DFT results

compound, symmetry, system, method, remark, "ε_trans (⊥ load, ⊥ [001]) at ε_axial = +1% [%]", "ε_trans (⊥ load, ⊥ [001]) at ε_axial = +2.5% [%]", "ε_trans (⊥ load, ⊥ [001]) at ε_axial = +5% [%]", "ε_trans (⊥ load, ⊥ [001]) at ε_axial = +6.2% [%]", "ε_trans (⊥ load, ⊥ [001]) at ε_axial = +6.9% [%]", "ε_trans (⊥ load, ⊥ [001]) at ε_axial = +7.5% [%]"
copper (Cu), Fm-3m, "ordered substitutional alloy with Mo occupying 1/16 of the Cu sites, neutral Im-3m Cu15Mo cell, [110] uniaxial tensile loading, all other stresses relaxed to zero", r²SCAN, "run without spin, though a magnetic state lies lower at the highest stress", 0.2, 0.5, 1.2, 1.6, 1.9, 2.2